DFT results

[DFT (PBEsol)] YSc2InN4(1 0 0) surface (space group I-4m2), 11.5-Å-thick slab: VBM depth below vacuum = 3.77 eV
[HSE06@PBE] low quartz (SiO2), (0001) facet, 7.3-Å-thick slab: VBM depth below vacuum = 9.86 eV; vs expt.: SiO2 (amorphous): ionisation energy 9.4 eV